PBE run on NaTl-type ZnLi, (111) surface plane, 10.5 Å film (remark: doubtful: it includes the strain energy of another functional's geometry) finished: surface formation energy = 0.8 J/m^2
PBEsol run on Mo2Se2STe, free-standing 2D crystal finished: ΔE_mix vs. isostructural 2D Mo2S3Te and 2D Mo2Se3Te = 6.666 meV/atom
r2SCAN run on Ni4PtRuSi6 in I-42m, tetragonal finished: volume = 13 Å3/atom
r2SCAN run on ThWB4 in Cmmm, Mn substituting for W, 1 in 4 finished: density of states within about 0.4 eV of the Fermi energy = 0.261 states/eV per atom, spin polarisation near the Fermi level = 23.98 %, net μ_spin per cell = 3.149 Bohr magnetons, maximum site-projected spin moment = 3.146 Bohr magnetons
r²SCAN+rVV10 run on iron palladium in P6_3/mmc, hexagonal, (10-10) surface plane, 7.0 Å film (remark: doubtful: it includes the strain energy of another functional's geometry) finished: surface formation energy = 1.9 J/m^2
PBE0@PBE run on beta-gallium(III) oxide in C2/m, monoclinic, (100) surface plane, 17.9 Å film finished: calculated minimum vertical band gap = 4.734 eV; vs experimental value: bulk Ga2O3 (β, C2/m): smallest direct gap = 4.9 eV (ARPES)
AM05 run on CSi3 in P3m1, trigonal finished: density of states within about 0.4 eV of the Fermi energy = 0.221 states/eV per atom
PET-MAD-S 1.6 (machine-learned potential) run on AlGaNP in P3m1, trigonal finished: C44 = 52.70 GPa, VRH Poisson's ratio = 0.271, theoretical Vickers hardness (H_v, empirical model) = 8.953 GPa, v_L (polycrystal) = 7.048 km/s, polycrystalline shear wave velocity = 3.949 km/s, θ_D from the mean sound velocity = 525.2 K
PBEsol run on ZnSrPF in P4/nmm, tetragonal, S replacing P, 1 in 8 finished: cell parameter a = 4.033 Å, c-axis lattice parameter = 8.741 Å, average nearest-neighbor distance at the 4-coordinate dopant site = 2.552 Å, volume change per atom = 0.374 %
PBE run on zinc(II) selenide, (110) surface plane, 8.1 Å film finished: surface formation energy = 0.3 J/m^2; vs experimental value: surface energy = 0.6 J/m² ((110) face, fracture energy, fracture experiments)
PBEsol run on tantalum trialuminide in Cmmm, orthorhombic, Hf replacing Ta, 1 in 9 finished: density of states within about 0.4 eV of the Fermi energy = 0.484 states/eV per atom
LDA run on hafnium diselenide in P2_1/c, monoclinic, (001) surface plane, 16.2 Å film finished: calculated bandgap = 0.8 eV; vs experimental value: bulk HfSe2 (P-3m1): band gap = 1.1 eV